DFT results

1. Hf dopant on the Zr site at the 180° (100) domain wall in orthorhombic Pca2_1 Hf0.5Zr0.5O2, with the tetragonal pattern reversed and the polar layers in register, cations ordered in planes that alternate along c, charge 0, defect at (0.5, 0, 0.5) of the non-polar parent's cell, one defect per 51 Å² of wall, wall moving with oxygen crossing the cation plane: HSE06 on r2SCAN+rVV10 geometries (remark: not checked against measurements) domain-wall step barrier through the defect, easier direction 0.093 eV, activation energy of the single wall step that crosses the defect, taken in the harder direction 0.113 eV, overall DW propagation barrier across the defect site (easier direction) 0.123 eV, largest overall uphill energy for the domain wall to get past the defect, harder of the two directions 0.128 eV, clean-wall barrier for an equal wall area 0.106 eV